## C12H8CdN10S2 (space group #41)
r2SCAN+rVV10 results
cadmium electric field gradient (Vzz): -5.06 ×10²¹ V/m²
asymmetry parameter η of the Cd EFG tensor: 0.26
sulfur electric field gradient (Vzz): 20.3 ×10²¹ V/m²
asymmetry parameter η of the S EFG tensor: 0.01
magnitude of e²qQ/h at the S site: 34.1 MHz
highest S NQR frequency: 17.0 MHz

## Cu2PrGe2 (space group #139)
DFT-r2SCAN results
interband part of Im ε(ω) at a photon energy of 3 eV: 13
interband part of Im ε(ω) at a photon energy of 5 eV: 10